Simulation summary

N$_2$WZr (P$\bar{6}$m2), Bi replacing Zr (Bi$_{\mathrm{Zr}}$), 1 of 8 replaced | DFT-r2SCAN | ΔE$_{sub}$ 8.2 eV
Cu3Au-type InNi$_3$ | PBEsol+DMFT | largest screened d-shell local moment in the paramagnetic phase 0.190 Bohr magnetons | highest instantaneous on-site magnetic moment of the d electrons 0.998 Bohr magnetons
CoPd2Ni4 (R3m), (11-20) surface, 3.9 Å film | EAM (force field) | surface energy γ 1.9 J m⁻²
GeHfO$_4$ (100) surface (I4$_1$/amd), 10.0 Å thin film | HSE12s | computed direct gap E$_g$,dir 5.508 eV
Sc$_5$Se$_4$ (I4/m), neutral Sc vacancy (V$_{\mathrm{Sc}}$) (4-fold site), 27-atom host supercell, Sc-rich regime | DFT-HSE06 (remark: doubtful: it includes the strain energy of another functional's geometry) | formation enthalpy 0.6 eV
AlGa$_7$S$_3$Se$_5$ (P3m1), In replacing Ga (In$_{\mathrm{Ga}}$) (site 4 of 7), 1 of 21 replaced | DFT (LDA) (remark: doubtful: it includes the strain energy of another functional's geometry) | ΔE$_{sub}$ 0.2 eV
Bi$_2$CsCuS$_4$ (P2$_1$/m), Se replacing S (Se$_{\mathrm{S}}$) (next to 4 Bi), 1 of 16 replaced | DFT-PBEsol | ΔE$_{sub}$ 0.1 eV
BaK$_2$S$_4$Th (P2/m), La replacing Th (La$_{\mathrm{Th}}$), 1 of 4 replaced | DFT-PBEsol | ΔE$_{sub}$ 1.6 eV
CSc$_2$ (P$\bar{3}$m1), Si replacing C (Si$_{\mathrm{C}}$), 1 of 9 replaced | HSE12 | DOS within ~0.4 eV of E$_F$ 0.507 states/eV per atom
CoNi$_3$Si$_4$ (R3), neutral Si-on-Ni antisite (Si$_{\mathrm{Ni}}$), calculated in a cell of 32 atoms | DFT-r2SCAN | DOS within ~0.4 eV of E$_F$ 0.365 states/eV per atom
In$_3$MgSr (100) surface (I$\bar{4}$m2), 7.0 Å thin film | WC | work function Φ 3.4 eV
Fe3Ge (Fm-3m), Ag substituting for Fe (next to 8 Fe), 1 in 24 | DFT-PBEsol | ΔE$_{sub}$ 2.0 eV
GeNi$_5$ (110) surface (Cmme), 8.1 Å thin film | HSEsol | net magnetic moment μ 0.6 μB/atom
ScGe2BiSe5 (P3m1), Li substituting for Ge (site 2 of 2), 1 in 8 | LAK | DOS within ~0.4 eV of E$_F$ 0.116 states/eV per atom
Nb$_9$Ta$_2$ (C2/m) | PET-OMat-S (machine-learned potential) (remark: without LO-TO splitting) | highest-frequency Γ mode without LO–TO splitting 193 cm^-1
O$_8$Sr$_3$V$_2$ (R$\bar{3}$m), Na replacing vanadium (Na$_{\mathrm{V}}$), 1 of 4 replaced | DFT-r2SCAN | a 5.612 Å | c 20.68 Å